DFT results

tantalum(III) nitride (No. 225), mode I cleavage on (111), interplanar spacing 1.27 Å at the cut, asymmetric Ta/N terminations, 3.11 × 5.38 Å reconstruction cell
functional: r2SCAN
remark: not checked against measurements; in r2SCAN the structure is unstable, or nearly so, even before it's strained; may depend on the slab's thickness; the slab may have begun to change phase, so it may depend on the thickness; the clean faces are a reconstruction, which may need heat to form; the slab has begun to turn into another phase
relaxed work of separation W_sep for the lowest-energy structure found with r2SCAN (both surfaces combined): 0.459 J/m2

zirconium(IV) oxide (No. 137), mode I cleavage on (001), tetragonal structure, oxygen-terminated on both sides of a cut between layers 0.56 Å apart, with a 3.60 × 7.20 Å reconstruction cell
functional: r2SCAN+rVV10 on r2SCAN geometries
remark: not checked against measurements
relaxed work of separation W_sep for the lowest-energy structure found with r2SCAN (both surfaces combined): 3.26 J/m2

Cu (Fm-3m), cleavage through a sheet of interstitial H in the (111) plane, 2.01 H per nm² or 1 per 9 primitive cells of the plane, neutral cell, cut between atomic planes 2.06 Å apart
functional: r2SCAN+rVV10 on r2SCAN geometries
remark: not checked against measurements
relaxed W_sep (total for the two surfaces): 3.48 J/m2

elemental iron (No. 229), decohesion at a (100) layer of aluminum atoms substituting for iron, aluminum sheet concentration 3.22/nm², equivalent to 1 in every 4 primitive planar cells, neutral supercell, split at an interlayer distance of 1.39 Å
functional: r2SCAN+rVV10 on rescaled PBEsol geometries
remark: not checked against measurements
relaxed W_sep (total for the two surfaces): 5.17 J/m2

cobalt metal (No. 194), decohesion at a (0001) layer of iridium atoms substituting for cobalt, iridium sheet concentration 4.78/nm², equivalent to 1 in every 4 primitive planar cells, neutral supercell, split at an interlayer distance of 1.98 Å
functional: r2SCAN on rescaled PBEsol geometries
remark: not checked against measurements
relaxed W_sep (total for the two surfaces): 4.23 J/m2

BN (F-43m), cleavage on the (100) plane, cut between atomic planes 0.90 Å apart, with B outermost on one side and N on the other
functional: PBEsol on rescaled r2SCAN geometries
remark: not checked against measurements; may depend on the slab's thickness
relaxed work of separation W_sep in the 1×1 surface cell (both surfaces combined): 18.09 J/m2
rigid decohesion energy (sum over both surfaces, no relaxation): 18.58 J/m2

elemental bismuth (No. 166), mode I cleavage on (11-20), A7, stepped fracture path, surface cell a = 7.85 Å, b = 8.69 Å, γ = 108°
functional: PBEsol on rescaled r2SCAN geometries
remark: not checked against measurements; may depend on the slab's thickness
relaxed work of separation W_sep for the lowest-energy structure found with r2SCAN (both surfaces combined): 1.11 J/m2

titanium(IV) carbide (No. 225), mode I cleavage on (211), C- and Ti-terminated fracture surfaces, with the atoms of one atomic plane partitioned between them
functional: PBEsol on rescaled r2SCAN geometries
remark: not checked against measurements; may depend on the slab's thickness; the clean faces are a reconstruction, which may need heat to form
relaxed work of separation W_sep in the 1×1 surface cell (both surfaces combined): 6.81 J/m2

calcium difluoride (No. 225), mode I cleavage on (100), fluorite-type structure, symmetric cut through a split atomic plane, F-terminated on both sides
functional: HSE06 on r2SCAN geometries
remark: not checked against measurements; may depend on the slab's thickness
relaxed work of separation W_sep in the 1×1 surface cell (both surfaces combined): 1.768 J/m2

iridium monosilicide (No. 62), mode I cleavage on (100), MnP type, b < a < c, stepped cleavage in a 6.50 × 7.06 Å cell at 63°
functional: r2SCAN
remark: not checked against measurements
relaxed work of separation W_sep for the lowest-energy structure found with r2SCAN (both surfaces combined): 5.23 J/m2

Ru (P63/mmc), cleavage through a sheet of As on Ru sites in the (0001) plane, 3.95 As per nm² or 1 per 4 primitive cells of the plane, neutral cell, cut between atomic planes 2.13 Å apart
functional: r2SCAN+rVV10 on r2SCAN geometries
remark: not checked against measurements; r2SCAN probably overstates the clean faces' magnetism
relaxed W_sep (total for the two surfaces): 5.24 J/m2

dititanium nitride (No. 136), mode I cleavage on (001), anti-rutile-type structure, cut between atomic planes 1.51 Å apart, with Ti and N outermost on both sides
functional: r2SCAN
remark: not checked against measurements; r2SCAN probably overstates the clean faces' magnetism
relaxed work of separation W_sep in the 1×1 surface cell (both surfaces combined): 5.76 J/m2
rigid decohesion energy (sum over both surfaces, no relaxation): 6.28 J/m2
peak tensile stress in unrelaxed cleavage: 46.7 GPa
critical opening δc at peak cohesive stress: 0.6 Å
unrelaxed cleavage energy per broken bond: 2.39 eV